Computed values

Ag1 In1 (Pmmn) was studied in r²SCAN, where its interband part of Im ε(ω) at a photon energy of 3 eV equals 8.1 and its interband part of Im ε(ω) at a photon energy of 5 eV equals 2.1. Within r²SCAN, ZrGa2Al (P4/mmm) is found to have an interband part of Im ε(ω) at a photon energy of 3 eV of 19 and an interband part of Im ε(ω) at a photon energy of 5 eV of 13. Within r²SCAN, La2Au3Zn2 (Cmcm) is found to have an interband part of Im ε(ω) at a photon energy of 3 eV of 8.5 and an interband part of Im ε(ω) at a photon energy of 5 eV of 7.7. Ca1 Ga1 Mg1 Sr1 (F-43m) was studied in r²SCAN, where its interband part of Im ε(ω) at a photon energy of 3 eV equals 4.9 and its interband part of Im ε(ω) at a photon energy of 5 eV equals 2.8. lanthanum platinum borocarbide (I4/mmm) was studied in r²SCAN, where its interband part of Im ε(ω) at a photon energy of 0.5 eV equals 15, its interband part of Im ε(ω) at a photon energy of 0.75 eV equals 10, its interband part of Im ε(ω) at a photon energy of 1 eV equals 12, its interband part of Im ε(ω) at a photon energy of 1.25 eV equals 13, its interband part of Im ε(ω) at a photon energy of 1.5 eV equals 14 and its interband part of Im ε(ω) at a photon energy of 2 eV equals 13. As1 Fr1 Hg1 (P63/mmc) was studied in r2SCAN+rVV10, where its interband part of Im ε(ω) at a photon energy of 0.5 eV equals 10, its interband part of Im ε(ω) at a photon energy of 0.75 eV equals 7.2, its interband part of Im ε(ω) at a photon energy of 1 eV equals 6.9, its interband part of Im ε(ω) at a photon energy of 1.25 eV equals 6.3, its interband part of Im ε(ω) at a photon energy of 1.5 eV equals 6.5 and its interband part of Im ε(ω) at a photon energy of 2 eV equals 6.3. Within r²SCAN, Au1 Cu1 Sb1 (F-43m) is found to have an interband part of Im ε(ω) at a photon energy of 3 eV of 8.1 and an interband part of Im ε(ω) at a photon energy of 5 eV of 4.5. Within r²SCAN, Ca1 Ga2 Pd2 Y1 (P-3m1) is found to have an interband part of Im ε(ω) at a photon energy of 0.5 eV of 67, an interband part of Im ε(ω) at a photon energy of 0.75 eV of 28, an interband part of Im ε(ω) at a photon energy of 1 eV of 28, an interband part of Im ε(ω) at a photon energy of 1.25 eV of 20, an interband part of Im ε(ω) at a photon energy of 1.5 eV of 10 and an interband part of Im ε(ω) at a photon energy of 2 eV of 6.2. Within r2SCAN+rVV10, Bi4 Sn1 Y5 (I4/m) is found to have an interband part of Im ε(ω) at a photon energy of 3 eV of 11 and an interband part of Im ε(ω) at a photon energy of 5 eV of 8.2. Within r²SCAN, Ga2 Ir1 Y8 (C2/m) is found to have an interband part of Im ε(ω) at a photon energy of 3 eV of 11 and an interband part of Im ε(ω) at a photon energy of 5 eV of 6.0. Within r²SCAN, Cu1 Li3 P3 (C2/m) is found to have an interband part of Im ε(ω) at a photon energy of 3 eV of 5.7 and an interband part of Im ε(ω) at a photon energy of 5 eV of 10. Within r²SCAN, Y6Ir2In (Immm) is found to have an interband part of Im ε(ω) at a photon energy of 3 eV of 10 and an interband part of Im ε(ω) at a photon energy of 5 eV of 7.1. Sr5CaZn6 (Cmmm) was studied in r²SCAN, where its interband part of Im ε(ω) at a photon energy of 3 eV equals 3.9 and its interband part of Im ε(ω) at a photon energy of 5 eV equals 4.4. Within r²SCAN, Au3 Ca2 Si1 (Cm) is found to have an interband part of Im ε(ω) at a photon energy of 0.5 eV of 35, an interband part of Im ε(ω) at a photon energy of 0.75 eV of 30, an interband part of Im ε(ω) at a photon energy of 1 eV of 25, an interband part of Im ε(ω) at a photon energy of 1.25 eV of 29, an interband part of Im ε(ω) at a photon energy of 1.5 eV of 25 and an interband part of Im ε(ω) at a photon energy of 2 eV of 16. P2 Pd8 Sr1 (C2/m) was studied in r²SCAN, where its interband part of Im ε(ω) at a photon energy of 3 eV equals 11 and its interband part of Im ε(ω) at a photon energy of 5 eV equals 4.5. Au1 Nb1 Pt1 (Cmcm) was studied in r²SCAN, where its interband part of Im ε(ω) at a photon energy of 3 eV equals 16 and its interband part of Im ε(ω) at a photon energy of 5 eV equals 12. Within r²SCAN, Ca2 Mg1 Rh3 (P63/mmc) is found to have an interband part of Im ε(ω) at a photon energy of 0.5 eV of 46, an interband part of Im ε(ω) at a photon energy of 0.75 eV of 45, an interband part of Im ε(ω) at a photon energy of 1 eV of 42, an interband part of Im ε(ω) at a photon energy of 1.25 eV of 21, an interband part of Im ε(ω) at a photon energy of 1.5 eV of 20 and an interband part of Im ε(ω) at a photon energy of 2 eV of 19. Mn2FeB2 (P4/mbm) was studied in r²SCAN, where its interband part of Im ε(ω) at a photon energy of 3 eV equals 13 and its interband part of Im ε(ω) at a photon energy of 5 eV equals 8.5. Cu1 Ni2 Zn1 (P4/mmm) was studied in r²SCAN, where its interband part of Im ε(ω) at a photon energy of 3 eV equals 11 and its interband part of Im ε(ω) at a photon energy of 5 eV equals 6.0. Within r²SCAN, NbWCo (Fddd) is found to have an interband part of Im ε(ω) at a photon energy of 3 eV of 22 and an interband part of Im ε(ω) at a photon energy of 5 eV of 15. Within r²SCAN, Fe4 Sn1 Ti1 (F-43m) is found to have an interband part of Im ε(ω) at a photon energy of 3 eV of 17 and an interband part of Im ε(ω) at a photon energy of 5 eV of 7.4. Within r²SCAN, BaMgZn (P21/c) is found to have an interband part of Im ε(ω) at a photon energy of 0.5 eV of 92, an interband part of Im ε(ω) at a photon energy of 0.75 eV of 57, an interband part of Im ε(ω) at a photon energy of 1 eV of 41, an interband part of Im ε(ω) at a photon energy of 1.25 eV of 27, an interband part of Im ε(ω) at a photon energy of 1.5 eV of 20 and an interband part of Im ε(ω) at a photon energy of 2 eV of 11. Am1 O4 Yb1 (R-3m) was studied in r²SCAN, where its interband part of Im ε(ω) at a photon energy of 3 eV equals 1.9 and its interband part of Im ε(ω) at a photon energy of 5 eV equals 3.7. Within r2SCAN+rVV10, Cu1 Sc1 Se3 Tl1 (P21/m) is found to have an interband part of Im ε(ω) at a photon energy of 0.5 eV of 26, an interband part of Im ε(ω) at a photon energy of 0.75 eV of 9.3, an interband part of Im ε(ω) at a photon energy of 1 eV of 4.9, an interband part of Im ε(ω) at a photon energy of 1.25 eV of 2.9, an interband part of Im ε(ω) at a photon energy of 1.5 eV of 1.8 and an interband part of Im ε(ω) at a photon energy of 2 eV of 2.0. Nb1 Pt1 Ru2 (P4/mmm) was studied in r²SCAN, where its interband part of Im ε(ω) at a photon energy of 0.5 eV equals 60, its interband part of Im ε(ω) at a photon energy of 0.75 eV equals 47, its interband part of Im ε(ω) at a photon energy of 1 eV equals 34, its interband part of Im ε(ω) at a photon energy of 1.25 eV equals 32, its interband part of Im ε(ω) at a photon energy of 1.5 eV equals 37 and its interband part of Im ε(ω) at a photon energy of 2 eV equals 46. Within r2SCAN+rVV10, Ag1 S1 Te2 (Cm) is found to have an interband part of Im ε(ω) at a photon energy of 3 eV of 14 and an interband part of Im ε(ω) at a photon energy of 5 eV of 4.4. Within r²SCAN, Cu1 Pd3 Sn4 Sr2 (P-4m2) is found to have an interband part of Im ε(ω) at a photon energy of 3 eV of 5.4 and an interband part of Im ε(ω) at a photon energy of 5 eV of 6.5. Within r²SCAN, LaCuGa (P63/mmc) is found to have an interband part of Im ε(ω) at a photon energy of 0.5 eV of 51, an interband part of Im ε(ω) at a photon energy of 0.75 eV of 60, an interband part of Im ε(ω) at a photon energy of 1 eV of 40, an interband part of Im ε(ω) at a photon energy of 1.25 eV of 25, an interband part of Im ε(ω) at a photon energy of 1.5 eV of 15 and an interband part of Im ε(ω) at a photon energy of 2 eV of 7.9. Mg1 Ru1 Sn1 (Fdd2) was studied in r²SCAN, where its interband part of Im ε(ω) at a photon energy of 3 eV equals 15 and its interband part of Im ε(ω) at a photon energy of 5 eV equals 12. Ti2SiP3 (P-4m2) was studied in r²SCAN, where its interband part of Im ε(ω) at a photon energy of 3 eV equals 21 and its interband part of Im ε(ω) at a photon energy of 5 eV equals 16. kappa-Zr9Mo4P was studied in r²SCAN, where its interband part of Im ε(ω) at a photon energy of 0.5 eV equals 87, its interband part of Im ε(ω) at a photon energy of 0.75 eV equals 62, its interband part of Im ε(ω) at a photon energy of 1 eV equals 46, its interband part of Im ε(ω) at a photon energy of 1.25 eV equals 37, its interband part of Im ε(ω) at a photon energy of 1.5 eV equals 37 and its interband part of Im ε(ω) at a photon energy of 2 eV equals 28. Within r²SCAN, Al1 La2 Pt2 (C2/c) is found to have an interband part of Im ε(ω) at a photon energy of 0.5 eV of 82, an interband part of Im ε(ω) at a photon energy of 0.75 eV of 56, an interband part of Im ε(ω) at a photon energy of 1 eV of 45, an interband part of Im ε(ω) at a photon energy of 1.25 eV of 35, an interband part of Im ε(ω) at a photon energy of 1.5 eV of 27 and an interband part of Im ε(ω) at a photon energy of 2 eV of 16.